When the neutral Cu vacancy (10-fold site) in orthorhombic dicopper telluride [Cmcm] (36-atom supercell) is calculated with r2SCAN, the DOS near E<sub>F</sub> (about ±0.4 eV) is 0.404 states/eV per atom. We ran PBEsol on a slab cut parallel to the (110) plane of In3 Zr5 (~8 Å thick ({101} of the parent tetragonal lattice), outermost In replaced by Ga) and found that its average distance from each atom to its closest neighbor is 2.984 Å, its separation of the outermost nuclei along the surface normal is 5.223 Å and its separation between a replacement atom and the closest atom in the rest of the thin film is 2.961 Å. When Nb5CoRu5Pt [Imm2] is calculated with HSE06, the DOS near E<sub>F</sub> (about ±0.4 eV) is 0.599 states/eV per atom. We ran r2SCAN on the orthorhombic Al2 La3 Sn2 (010) surface [Immm] (4.6 Å thick film) and found that its average distance from each atom to its closest neighbor is 2.894 Å, its slab thickness between the outermost nuclei is 2.705 Å and its minimum interatomic distance is 2.669 Å.